Calculated properties

Task: estimate the HSE result for O interstitial near the amorphous La2O3/amorphous SiO2 interface (z = 5.3 Å into a-La2O3 (z = 0 at interface 1), bonding neighbors: q = +2, 3 La + 1 O, and q = -2, 4 La) (remark: one site in one model; this method missed its lab check).
Answer: E(+2/0) − E_V, with E_V of amorphous La2O3 1.30 eV, trap level (+2/0) below E_C of a-La2O3 3.42 eV, E(+2/0) − E_V, with E_V of amorphous SiO2 3.45 eV and trap level (+2/0) below E_C of a-SiO2 4.03 eV

Q: What does r2SCAN ΔSCF on r2SCAN+rVV10 geometries give for a Hf atom (bonded to 4 Cl, and to O and N of the surface) of intact adsorbed HfCl4 on aminated (001) surface of monoclinic HfO2 with 3.8 bridging NH2 and 3.8 bridging OH groups per nm² (surface coverage 0.95 nm⁻²) (remark: its lab check passed, but had no case like this; the surface is metastable, as it has a lower form; its calibration, in a metal, may not carry over; less sure for a transition metal in a compound)?
A: The E_B(Hf 4f7/2) (adsorbate-free surface E_vac = 0, calibrated to one experimental line) is 21.60 eV.

Q: What does r²SCAN give for the Ir-H pair (Ir on Cu's site and interstitial H) in Cu [Fm-3m] (108-site supercell, 1.69 Å apart, sharing 3 host neighbours, H beside 3 Cu)?
A: The minimum H-Cu distance is 1.67 Å.

Task: estimate the r²SCAN result for an O atom (bonded to 2 In and 1 Ga; 3.07 Å from the defect) at an O vacancy (charge 0; the missing O was bonded to 3 In and 1 Ga; nearest metals Ga at 1.5 Å, In at 2.0 Å, In at 2.4 Å, In at 2.5 Å and Ga at 3.5 Å) in a-InGaO (In:Ga = 1:1) (remark: such values missed their lab check; a learned potential made the glass).
Answer: nuclear quadrupole coupling constant C_Q of ¹⁷O 3.83 MHz and electric field gradient asymmetry parameter 0.17